First-principles data

1. LaAgN (No. 129): optPBE-vdW mean density of states in a window of roughly ±0.2 eV centred on E_F 0.193 states/eV per atom, arithmetic mean of the Voigt and Reuss shear moduli 47.48 GPa, VRH Young's modulus 120.5 GPa, elastic stiffness c11 163.2 GPa, elastic stiffness c12 70.54 GPa, elastic stiffness c13 48.03 GPa
2. Hf2PdPt3 (No. 99), at the lattice parameters of Hf2PdAu3: HSE06 mean density of states in a window of roughly ±0.2 eV centred on E_F 0.463 states/eV per atom